Calculated properties

tetragonal (P42/nmc) Hf0.5Zr0.5O2 with Ce on 12.5% of the cation sites, clamped to the polar phase's (001) plane at -2% biaxial strain, in its own lowest orientation, one quasi-random Hf14Zr14Ce4O64 cell
functional: GGA-PBEsol
remark: the same calculation in r2SCAN+rVV10 missed its lab check
energy relative to the polar Pca21 film: 10.6 meV per formula unit

polar orthorhombic (Pca21) HfO2 with Y on 12.5% of the cation sites and compensating vacancies on 3.12% of the O sites, clamped to the polar phase's (001) plane at -2% biaxial strain, in its own lowest orientation, one quasi-random Hf28Y4O62 cell
functional: r2SCAN+rVV10
remark: not checked against measurements
energy relative to the polar Pca21 film: -25.4 meV per formula unit